First-principles data

[LDA] Co5 Ru3 Si8 in R3, substitutional platinum impurity at the cobalt site (Pt_Co) (next to 7 Si), site fraction 1/10: net spin magnetization integrated over the cell = 0.004 Bohr magnetons, maximum site-projected spin moment = 0.002 Bohr magnetons
[r2SCAN+SOC] ZrCuSn in P31m, neutral Cu-on-Zr antisite, 27-atom cell, from the pure elements (remark: doubtful: it includes the strain energy of another functional's geometry): defect formation enthalpy ΔH_f = 1.49 eV
[GGA-PBEsol] Hf2 Mg1 Pd9 in P4/mmm, substitutional zinc impurity at the palladium site (Zn_Pd) (site 2 of 4), site fraction 1/18: mean density of states in a window of roughly ±0.4 eV centred on E_F = 0.314 states/eV per atom
[r²SCAN] Hf3 S5 Se5 Ti2 in Cm, 2D sheet, thickness of 2 layers: VBM depth below vacuum = 5.85 eV
[HSE] C1 Nb1 Sn1 V1 in P-6m2, neutral vanadium-site vacancy (v_V), 32-atom supercell: mean density of states in a window of roughly ±0.4 eV centred on E_F = 0.444 states/eV per atom
[r²SCAN] Ag1 Cu1 In1 Sc1 in F-43m, (110) surface plane, 13.8 Å slab: mean density of states in a window of roughly ±0.2 eV centred on E_F = 0.501 states/eV per atom
[MACE-MPA-0 (machine-learned potential)] La5SnTe4 in I4/m, (100) surface, 10.2 Å film: specific surface energy = 0.66 J/m²
[GGA-PBEsol] Au4 Rh1 Sc5 in P4/mmm, (110) surface plane, 9.4 Å slab (remark: doubtful): mean density of states in a window of roughly ±0.2 eV centred on E_F = 0.782 states/eV per atom
[TM] Cu3 Nb2 O8 in P-1, substitutional fluorine impurity at the oxygen site (F_O) (site 4 of 4), site fraction 1/16 (remark: not the ground state; doubtful: the moment doesn't fit the electron count, so bands are partly filled on this k-mesh): net spin magnetization integrated over the cell = 4.471 Bohr magnetons, maximum site-projected spin moment = 0.617 Bohr magnetons
[GGA-PBEsol] Ag2 B1 Ga1 O4 in I-4 (remark: doubtful): hole effective mass (harmonic mean over directions) = 2.936 m_0
[PET-OMat-S (machine-learned potential)] Al3 Np1 in Pm-3m, neutral neptunium-on-aluminum antisite (Np_Al), Al-rich limit, 32-atom supercell: defect formation enthalpy ΔH_f = 0.77 eV
[LDA] Fe1 Mg1 Sc2 in P4/mmm, (110) surface plane, 6.6 Å slab: WF = 3.82 eV
[PET-OMat-S (machine-learned potential)] D024 TiPt3 in P63/mmc: ΔH_f = -0.87 eV/atom
[rVV10] CoTeI in Pmmn, sheet, 1 layer: WF = 5.28 eV
[r²SCAN] Cr2 Hf1 N5 Nb2 in R3m, substitutional iron impurity at the chromium site (Fe_Cr) (site 1 of 2), site fraction 1/8 (remark: doubtful: the cells may differ in a second way, such as a distortion that only some of them made, so their differences needn't come from the stated change): mean density of states in a window of roughly ±0.4 eV centred on E_F = 0.329 states/eV per atom, spin polarization around the Fermi energy = -1.93 %, net spin magnetization integrated over the cell = 21.54 Bohr magnetons
[HSE] Ta3 W1 in R-3m, (0001) surface plane, 4.7 Å slab: theoretical bandgap energy = 0.00 eV
[HSE] Al9 Pd13 in P-3m1: mean density of states in a window of roughly ±0.4 eV centred on E_F = 0.231 states/eV per atom
[HSE12s] A15 trimolybdenum silicide in Pm-3n, substitutional rhenium impurity at the silicon site (Re_Si), site fraction 1/8: mean density of states in a window of roughly ±0.4 eV centred on E_F = 0.495 states/eV per atom
[GGA-PBEsol] AgCuAl in P21/m, (010) surface, 4.4 Å film: WF = 4.71 eV
[r²SCAN] Ni3 Pt4 Si8 Ti1 in Pm, substitutional gold impurity at the platinum site (Au_Pt) (site 2 of 4), site fraction 1/8: a-axis lattice constant = 5.947 Å, unit-cell parameter b = 3.519 Å, lattice constant c = 10.85 Å, mean distance between the dopant and its 10 nearest neighbours = 2.700 Å, volume change per atom = 0.751 %
[HSE] Na2TlFeO4 in P2/m, Sn substituting for Tl, 1 in 4 (remark: doubtful: the run may have ended in a false, metastable or unconverged electronic or spin state): theoretical largest energy gap near the Fermi level = 2.334 eV, theoretical occupied-unoccupied gap = 0.000 eV, net spin magnetization integrated over the cell = 0.000 Bohr magnetons, maximum site-projected spin moment = 4.106 Bohr magnetons
[GGA-PBEsol] Al1 Fe4 W1 in F-43m, neutral aluminum-on-tungsten antisite (Al_W), vs. pure elements, 24 atoms/cell: defect formation enthalpy ΔH_f = -0.36 eV
[GGA-PBEsol] In2 O1 Sc6 in Fm-3m, neutral interstitial indium (In_i), vs. pure elements, 36 atoms/cell: defect formation enthalpy ΔH_f = 3.02 eV
[PET-OMat-S+D3(BJ) (machine-learned potential)] Ba3 Ni1 O6 Zn2 in C2: polycrystalline transverse sound velocity = 2.342 km s⁻¹, Θ_D (elastic) = 304.1 K
[HISS] ZrTi4NbN6 in P3m1, neutral Ti vacancy (site 3 of 4), 48-atom cell (remark: doubtful: the cells may differ in a second way, such as a distortion that only some of them made, so their differences needn't come from the stated change): mean density of states in a window of roughly ±0.4 eV centred on E_F = 0.275 states/eV per atom
[GGA-PBEsol] magnesium orthosilicate (Mg2SiO4) in Cmc2_1, substitutional tantalum impurity at the magnesium site (Ta_Mg) (4-fold site), site fraction 1/12: theoretical largest energy gap near the Fermi level = 2.481 eV, theoretical occupied-unoccupied gap = 0.890 eV [experimental value: undoped Mg2SiO4 (forsterite, Pnma): band gap 8.4 eV (single crystal)]
[r²SCAN] Ga2 In2 O8 Sn1 in P-1, substitutional aluminum impurity at the indium site (Al_In), site fraction 1/4: a-axis lattice constant = 3.178 Å, unit-cell parameter b = 6.290 Å, lattice constant c = 8.376 Å, mean distance between the dopant and its 4 nearest neighbours = 1.783 Å, volume change per atom = 0.837 %
[TM] Cu1 La2 Si2 Zn1 in P-6m2, neutral silicon-on-copper antisite (Si_Cu), vs. pure elements, 24 atoms/cell (remark: doubtful: it includes the strain energy of another functional's geometry): defect formation enthalpy ΔH_f = -1.37 eV
[AM05] C1 Mo1 N2 Nb2 in P3m1: mean density of states in a window of roughly ±0.4 eV centred on E_F = 0.233 states/eV per atom
[r²SCAN] Bi1 O3 Y1 in R3c (remark: doubtful): mean nearest-neighbour distance = 2.229 Å, average distance from Bi to its 6 nearest neighbors = 2.420 Å
[r²SCAN] Co2 Fe3 Pt1 in P-3m1, (10-10) surface plane, 14.0 Å slab: specific surface energy = 2.24 J/m²
[HSE] B8 barium oxide, substitutional calcium impurity at the barium site (Ca_Ba), site fraction 1/18: theoretical largest energy gap near the Fermi level = 3.841 eV, theoretical occupied-unoccupied gap = 3.841 eV [experimental value: undoped BaO (cubic, Fm-3m): band gap 3.8 eV (300 K)]